Computed values

Crystal & Space group & Case & lab value & Method & Remark & Result \\
\hline
RbScTe$_2$ & R$\bar{3}$m & uniaxially strained by +1% along [1$\bar{1}$00] & - & r²SCAN & - & mean atomic volume 34 A^3/atom \\
Zr$_3$FeO & Pm$\bar{3}$m & - & - & LDA & not the ground state & net magnetic moment μ 0.4 Bohr magnetons per atom \\
Hf2ZrIn & P4/mmm & - & - & GGA-PBEsol & - & formation energy per atom -0.1 eV atom⁻¹ \\
BaCaMg & I4mm & lattice fixed to that of BaCaZn & - & HSE & - & average DOS within approximately ±0.2 eV of the Fermi level 0.935 states/eV per atom; ⟨v$_F$⟩ 3.369 10⁵ m/s \\
ordered In$_{0.5}$Ga$_{0.5}$ & P4/mmm & - & - & r²SCAN & doubtful & ⟨v$_F$⟩ 15.38 10⁵ m/s \\
Ga$_2$O$_3$ (gallium oxide) & R3m & - & Ga2O3 (β, monoclinic, C2/m): cohesive energy = 4.9031 eV per atom (0 K) & AFQMC & - & E$_{coh}$ per atom 4.888 eV atom⁻¹ \\
B19 TiNi & Pmma & - & - & SevenNet-l3i5 (machine-learned potential) & doubtful: it relaxed to a cell whose proportions differ from the given one's by over 8% & lowest ω$_{opt}$(Γ) (< 0 if imaginary) 80.00 cm^-1 \\
wolframite-type nickel molybdate & - & +1% isotropic strain within the (010) plane & - & optB88-vdW & not the ground state & net magnetic moment μ 0.3 Bohr magnetons per atom \\
LaPbO$_2$Br & I4mm & -1% isotropic strain within the (001) plane & - & r²SCAN & - & mean atomic volume 22 A^3/atom \\
Ti$_3$Ru$_2$In$_3$ & P$\bar{6}$2m & - & - & PET-MAD-S 1.6 (machine-learned potential) & - & mean atomic volume 18 A^3/atom \\
TiTa2WN4 & P3m1 & - & - & HSE & without LO-TO splitting & ω$_{max}$(Γ) 666 cm^-1 \\
Fr$_2$BaCl$_4$ & I4/mmm & lattice fixed to that of Fr$_2$PbCl$_4$ & - & HSE & - & theoretical lowest direct band-gap energy E$_{dir}$ 5.780 eV \\